Calculated properties

* Au4In3Sn (Pmm2, #25), ε_[001] = -1.2%, uniaxial: r²SCAN+rVV10 theoretical band gap 0.00 eV
* Ba3SnHf2O9 (P4/mmm, #123): DFT (PBEsol) bulk modulus 164 GPa